BaAg2SiSeS3 in P1, electrons by r²SCAN + spin-orbit coupling -> thermopower at 600 K for a doping level of 1e+18 cm⁻³ -427 uV/K, thermopower at 600 K for a doping level of 1e+19 cm⁻³ -236 uV/K, thermopower at 600 K for a doping level of 1e+20 cm⁻³ -96 uV/K
corundum-type In2O3 in R-3c, mobile electrons by r²SCAN + spin-orbit coupling -> thermopower at 600 K for a doping level of 1e+18 cm⁻³ -372 uV/K, thermopower at 600 K for a doping level of 1e+19 cm⁻³ -186 uV/K, thermopower at 600 K for a doping level of 1e+20 cm⁻³ -58 uV/K
monoclinic La2Ti3O9 (lanthanum titanium oxide) in C2/m, hole carriers by HSE06 + spin-orbit coupling -> thermopower at 600 K for a doping level of 1e+18 cm⁻³ 778 uV/K, thermopower at 600 K for a doping level of 1e+19 cm⁻³ 580 uV/K, thermopower at 600 K for a doping level of 1e+20 cm⁻³ 381 uV/K, thermopower at 600 K for a doping level of 1e+21 cm⁻³ 185 uV/K
tetragonal Y2MoSiO8 in I-4, hole carriers by HSE06 + spin-orbit coupling (remark: The holes are so heavy that they may hop rather than move in bands, which the calculation assumes) -> thermopower at 600 K for a doping level of 1e+18 cm⁻³ 865 uV/K, thermopower at 600 K for a doping level of 1e+19 cm⁻³ 666 uV/K, thermopower at 600 K for a doping level of 1e+20 cm⁻³ 468 uV/K, thermopower at 600 K for a doping level of 1e+21 cm⁻³ 268 uV/K
triclinic SrCaYBiO6 in P-1, mobile electrons by HSE06 + spin-orbit coupling -> thermopower at 600 K for a doping level of 1e+18 cm⁻³ -599 uV/K, thermopower at 600 K for a doping level of 1e+19 cm⁻³ -403 uV/K, thermopower at 600 K for a doping level of 1e+20 cm⁻³ -225 uV/K, thermopower at 600 K for a doping level of 1e+21 cm⁻³ -98 uV/K
ScSiTe3 in P-31m, holes by HSE06 + spin-orbit coupling -> thermopower at 600 K for a doping level of 1e+18 cm⁻³ 544 uV/K, thermopower at 600 K for a doping level of 1e+19 cm⁻³ 349 uV/K, thermopower at 600 K for a doping level of 1e+20 cm⁻³ 174 uV/K, thermopower at 600 K for a doping level of 1e+21 cm⁻³ 54 uV/K
orthorhombic perovskite KNbO3, hole carriers by r²SCAN + spin-orbit coupling -> thermopower at 600 K for a doping level of 1e+18 cm⁻³ 791 uV/K, thermopower at 600 K for a doping level of 1e+19 cm⁻³ 592 uV/K, thermopower at 600 K for a doping level of 1e+20 cm⁻³ 394 uV/K, thermopower at 600 K for a doping level of 1e+21 cm⁻³ 200 uV/K
BaCa6O(PO4)4 in R-3m, electrons by r²SCAN + spin-orbit coupling -> thermopower at 600 K for a doping level of 1e+18 cm⁻³ -524 uV/K, thermopower at 600 K for a doping level of 1e+19 cm⁻³ -328 uV/K, thermopower at 600 K for a doping level of 1e+20 cm⁻³ -147 uV/K, thermopower at 600 K for a doping level of 1e+21 cm⁻³ -32 uV/K
orthorhombic Ag2S3 (silver sulfide) in Fdd2, hole carriers by r²SCAN + spin-orbit coupling (remark: The undoped crystal's own electrons and holes change the coefficient by 10 μV/K or more up to 10¹⁸ per cm³ at 900 K, and the second set's often at heavier doping and lower temperature too. Those values hang on the gap, and on giving electrons and holes the same relaxation time. r2SCAN usually makes a gap too narrow. HSE06 gives these bands a gap of 1.71 eV) -> thermopower at 600 K for a doping level of 1e+18 cm⁻³ 522 uV/K, thermopower at 600 K for a doping level of 1e+19 cm⁻³ 326 uV/K, thermopower at 600 K for a doping level of 1e+20 cm⁻³ 148 uV/K, thermopower at 600 K for a doping level of 1e+21 cm⁻³ 39 uV/K
antiperovskite Rb3AuO, mobile electrons by HSE06 + spin-orbit coupling -> thermopower at 600 K for a doping level of 1e+18 cm⁻³ -569 uV/K, thermopower at 600 K for a doping level of 1e+19 cm⁻³ -372 uV/K, thermopower at 600 K for a doping level of 1e+20 cm⁻³ -186 uV/K, thermopower at 600 K for a doping level of 1e+21 cm⁻³ -59 uV/K
wurtzite-derived ZnSiN2, mobile electrons by HSE06 + spin-orbit coupling -> thermopower at 600 K for a doping level of 1e+18 cm⁻³ -448 uV/K, thermopower at 600 K for a doping level of 1e+19 cm⁻³ -255 uV/K, thermopower at 600 K for a doping level of 1e+20 cm⁻³ -94 uV/K
MgHg2CdS4 in I-42m, electrons by r²SCAN + spin-orbit coupling -> thermopower at 600 K for a doping level of 1e+18 cm⁻³ -344 uV/K, thermopower at 600 K for a doping level of 1e+19 cm⁻³ -163 uV/K, thermopower at 600 K for a doping level of 1e+20 cm⁻³ -53 uV/K
Ba6BiP3 in P21/m, electrons by r²SCAN + spin-orbit coupling (remark: The undoped crystal's own electrons and holes change the coefficient by 10 μV/K or more up to 10¹⁸ per cm³ at 600 K and up to 10¹⁹ at 900 K, and the second set's often at heavier doping and lower temperature too. Those values, of which some even have their sign reversed, hang on the gap, and on giving electrons and holes the same relaxation time. r2SCAN usually makes a gap too narrow. HSE06 gives these bands a gap of 0.78 eV) -> thermopower at 600 K for a doping level of 1e+18 cm⁻³ -367 uV/K, thermopower at 600 K for a doping level of 1e+19 cm⁻³ -422 uV/K, thermopower at 600 K for a doping level of 1e+20 cm⁻³ -243 uV/K, thermopower at 600 K for a doping level of 1e+21 cm⁻³ -84 uV/K
C5H12CuIN2S in P-1, holes by r²SCAN + spin-orbit coupling (remark: The holes are so heavy that they may hop rather than move in bands, which the calculation assumes) -> thermopower at 600 K for a doping level of 1e+18 cm⁻³ 760 uV/K, thermopower at 600 K for a doping level of 1e+19 cm⁻³ 562 uV/K, thermopower at 600 K for a doping level of 1e+20 cm⁻³ 364 uV/K, thermopower at 600 K for a doping level of 1e+21 cm⁻³ 168 uV/K
PbSb2O6-type CaSb2O6, mobile electrons by r²SCAN + spin-orbit coupling -> thermopower at 600 K for a doping level of 1e+18 cm⁻³ -473 uV/K, thermopower at 600 K for a doping level of 1e+19 cm⁻³ -278 uV/K, thermopower at 600 K for a doping level of 1e+20 cm⁻³ -110 uV/K
ZnCrO4 in Cmcm, electrons by r²SCAN + spin-orbit coupling -> thermopower at 600 K for a doping level of 1e+18 cm⁻³ -742 uV/K, thermopower at 600 K for a doping level of 1e+19 cm⁻³ -544 uV/K, thermopower at 600 K for a doping level of 1e+20 cm⁻³ -349 uV/K, thermopower at 600 K for a doping level of 1e+21 cm⁻³ -172 uV/K
Pd2As in Cmc21, holes by HSE06 + spin-orbit coupling -> thermopower at 600 K for a doping level of 1e+18 cm⁻³ -4 uV/K, thermopower at 600 K for a doping level of 1e+19 cm⁻³ -4 uV/K, thermopower at 600 K for a doping level of 1e+20 cm⁻³ -4 uV/K, thermopower at 600 K for a doping level of 1e+21 cm⁻³ 1 uV/K
InTiF5 in Immm, electrons by HSE06 + spin-orbit coupling -> thermopower at 600 K for a doping level of 1e+18 cm⁻³ -806 uV/K, thermopower at 600 K for a doping level of 1e+19 cm⁻³ -608 uV/K, thermopower at 600 K for a doping level of 1e+20 cm⁻³ -409 uV/K, thermopower at 600 K for a doping level of 1e+21 cm⁻³ -211 uV/K
orthorhombic InAsSe in Pnma, mobile electrons by HSE06 + spin-orbit coupling -> thermopower at 600 K for a doping level of 1e+18 cm⁻³ -460 uV/K, thermopower at 600 K for a doping level of 1e+19 cm⁻³ -266 uV/K, thermopower at 600 K for a doping level of 1e+20 cm⁻³ -104 uV/K
plumboselite (Pb3O2(SeO3)), hole carriers by r²SCAN + spin-orbit coupling -> thermopower at 600 K for a doping level of 1e+18 cm⁻³ 713 uV/K, thermopower at 600 K for a doping level of 1e+19 cm⁻³ 515 uV/K, thermopower at 600 K for a doping level of 1e+20 cm⁻³ 319 uV/K, thermopower at 600 K for a doping level of 1e+21 cm⁻³ 137 uV/K
Ti3O3N2 in Cm, electrons by r²SCAN + spin-orbit coupling -> thermopower at 600 K for a doping level of 1e+18 cm⁻³ -651 uV/K, thermopower at 600 K for a doping level of 1e+19 cm⁻³ -453 uV/K, thermopower at 600 K for a doping level of 1e+20 cm⁻³ -259 uV/K, thermopower at 600 K for a doping level of 1e+21 cm⁻³ -84 uV/K
monoclinic Sn(SeO3)2 in P21/c, mobile electrons by r²SCAN + spin-orbit coupling -> thermopower at 600 K for a doping level of 1e+18 cm⁻³ -653 uV/K, thermopower at 600 K for a doping level of 1e+19 cm⁻³ -455 uV/K, thermopower at 600 K for a doping level of 1e+20 cm⁻³ -261 uV/K, thermopower at 600 K for a doping level of 1e+21 cm⁻³ -90 uV/K
rhombohedral CdGa4Sb4Se in R3m, mobile electrons by r²SCAN + spin-orbit coupling (remark: The undoped crystal's own electrons and holes change the coefficient by 10 μV/K or more up to 10¹⁸ per cm³ at 600 K and up to 10¹⁸ at 900 K, and the second set's often at heavier doping and lower temperature too. Those values hang on the gap, and on giving electrons and holes the same relaxation time. r2SCAN usually makes a gap too narrow. HSE06 gives these bands a gap of 0.60 eV) -> thermopower at 600 K for a doping level of 1e+18 cm⁻³ -225 uV/K, thermopower at 600 K for a doping level of 1e+19 cm⁻³ -160 uV/K, thermopower at 600 K for a doping level of 1e+20 cm⁻³ -122 uV/K
orthorhombic SrMgF4 (strontium magnesium fluoride) in Cmc21, hole carriers by r²SCAN + spin-orbit coupling (remark: The holes are so heavy that they may hop rather than move in bands, which the calculation assumes) -> thermopower at 600 K for a doping level of 1e+18 cm⁻³ 858 uV/K, thermopower at 600 K for a doping level of 1e+19 cm⁻³ 660 uV/K, thermopower at 600 K for a doping level of 1e+20 cm⁻³ 462 uV/K, thermopower at 600 K for a doping level of 1e+21 cm⁻³ 264 uV/K